{"compound": "CuSn2GaO4", "space_group": "C2/m, #12", "system": "N_O center (next to 1 Ga and 3 Sn), 1 out of 16", "method": "DFT-r2SCAN", "cell length a [Å]": 11.55, "unit-cell parameter b [Å]": 3.363, "lattice constant c [Å]": 6.095, "average nearest-neighbor distance at the 4-coordinate dopant site [Å]": 2.083, "ΔV_atom/V_atom [%]": 1.113}
{"compound": "Ag3NO3Se", "space_group": "R3c", "system": "P substituting for Se, 1 in 4", "method": "DFT-r2SCAN", "cell length a [Å]": 8.410, "lattice constant c [Å]": 11.41, "average nearest-neighbor distance at the 4-coordinate dopant site [Å]": 1.576, "ΔV_atom/V_atom [%]": -2.476}
{"compound": "Sc2Se", "space_group": "P-3m1, #164", "system": "Te_Se center, 1 out of 9", "method": "DFT-r2SCAN", "cell length a [Å]": 3.664, "lattice constant c [Å]": 5.995, "average nearest-neighbor distance at the 6-coordinate dopant site [Å]": 2.831, "ΔV_atom/V_atom [%]": 1.963}
{"compound": "Pd3Cu3In2", "space_group": "Pmmm, #47", "method": "DFT-r2SCAN", "cell length a [Å]": 3.970, "unit-cell parameter b [Å]": 3.977, "lattice constant c [Å]": 7.562}
{"compound": "Sc4AlN3", "space_group": "P6_3/mmc, #194", "system": "Ga_Al center, Ga doping level: 16.7%", "method": "DFT-r2SCAN", "cell length a [Å]": 3.195, "lattice constant c [Å]": 24.82, "average nearest-neighbor distance at the 12-coordinate dopant site [Å]": 3.107, "ΔV_atom/V_atom [%]": -0.187}
{"compound": "titanite-type CaAlTaO5", "system": "Hg_Al center, 1 out of 4", "method": "DFT-r2SCAN", "cell length a [Å]": 6.759, "unit-cell parameter b [Å]": 9.112, "lattice constant c [Å]": 7.518, "average nearest-neighbor distance at the 4-coordinate dopant site [Å]": 2.140, "ΔV_atom/V_atom [%]": 3.708}
{"compound": "Mg2TaN3", "space_group": "C2/m", "system": "Zr substituting for Ta, 1 in 6", "method": "DFT-r2SCAN", "cell length a [Å]": 5.378, "unit-cell parameter b [Å]": 9.295, "lattice constant c [Å]": 5.367, "average nearest-neighbor distance at the 6-coordinate dopant site [Å]": 2.185, "ΔV_atom/V_atom [%]": 1.288}
{"compound": "triclinic CuWO4", "system": "Bi_W center, 1 out of 4", "method": "DFT-r2SCAN", "remark": "not the ground state", "cell length a [Å]": 4.645, "unit-cell parameter b [Å]": 4.965, "lattice constant c [Å]": 5.742, "average nearest-neighbor distance at the 6-coordinate dopant site [Å]": 2.120, "ΔV_atom/V_atom [%]": -1.024}
{"compound": "Hf2Ge", "space_group": "I4/mcm", "system": "Lu substituting for Hf, 1 in 16", "method": "DFT-r2SCAN", "cell length a [Å]": 6.634, "lattice constant c [Å]": 5.291, "average nearest-neighbor distance at the 15-coordinate dopant site [Å]": 3.234, "ΔV_atom/V_atom [%]": 1.100}
{"compound": "Ti2CoPdGe2", "space_group": "Amm2, #38", "system": "Cu_Co center (next to 4 Ge, 2 Pd and 6 Ti), 1 out of 6", "method": "DFT-r2SCAN", "cell length a [Å]": 7.471, "unit-cell parameter b [Å]": 11.06, "lattice constant c [Å]": 6.417, "average nearest-neighbor distance at the 12-coordinate dopant site [Å]": 2.775, "ΔV_atom/V_atom [%]": 0.326}
{"compound": "ordered Rb1.5K0.5NaBi", "space_group": "P3m1, #156", "method": "DFT-r2SCAN", "cell length a [Å]": 5.801, "lattice constant c [Å]": 11.71}
{"compound": "BaRu2AsP", "space_group": "I4mm", "method": "DFT-r2SCAN", "cell length a [Å]": 4.090, "lattice constant c [Å]": 12.37}